Computed values

SrSbH (P4/nmm, #129) by PBEsol -> mean atomic volume 24.9 A^3/atom
RbTe (P6̄2m, #189) by r²SCAN -> mean atomic volume 48.3 A^3/atom
CsNaCd₃O₄ (Cm, #8) by HSE06 -> mean atomic volume 17.6 A^3/atom
Li₂Si₃B₂O₁₀ (Fdd2, #43) by r²SCAN -> mean atomic volume 10.1 A^3/atom